Computed values

## disilicon dinitride oxide [Cmc21, #36], +1.5% (001) biaxial strain
r²SCAN results
maximum distance from Si to its first-shell neighbors: 1.741 angstrom
lattice strain perpendicular to the (001) planes: -0.457 %

## SnSiGe2 [Pmm2]
r²SCAN results
maximum distance from Si to its first-shell neighbors: 2.576 angstrom

## silicon dioxide [C2, #5], -2.4% (010) biaxial strain
HSE06 results
maximum distance from Si to its first-shell neighbors: 1.612 angstrom

## carborundum [Imm2, #44]
r²SCAN results
maximum distance from Si to its first-shell neighbors: 1.924 angstrom